- the reaction MoF2* → MoF* + F* on Mo(110): harmonic transition-state theory on RPBE//rev-vdW-DF2 log10 k_fwd (s⁻¹) at 200 °C 5.5, log10 k_fwd (s⁻¹) at 300 °C 6.9, log10 k_fwd (s⁻¹) at 400 °C 8.0, log10 of the reverse reaction rate per site in s⁻¹ at unit coverages and 300 °C 7.1
- Ru(0001), with a quarter layer of O in hcp hollows (2×2), C atom (bonded to N and 2 C; 2.8 Å above the adsorbate-free surface's top heavy atom) of intact adsorbed benzotriazole, coverage 0.99 per nm²: r2SCAN ΔSCF on r2SCAN+rVV10 geometries (remark: its lab check passed, but had no case like this) C 1s binding energy (referenced to the Fermi level, calibrated to one measured line) 285.74 eV